interstitial O at the (211) twin boundary in θ-CuAl2, one solute atom per 0.74 nm² by DFT (r2SCAN) (remark: not checked against measurements) => E_seg at the most stable site, relative to a bulk CuAl₂ interstitial site (negative = bound) -0.40 eV